Computed values

With DFT-LDA, we obtain for Al6MoO12 (R-3) (remark: doubtful) a hole mass (harmonic mean over directions) of 2.517 m_e.